PET-OMAD-S (machine-learned potential) run on Sr₃Mg₂ in P4/mmm finished: formation enthalpy = -0.04 eV atom⁻¹